| formula | theory | shortest nearest-neighbor distance across the interface [Å] | dipole-induced potential shift at the interface [eV] |
|---|---|---|---|
| Ge2ON2(100) with a ScAl3(111) overlayer | r2SCAN+rVV10 | 1.90 | -2.93 |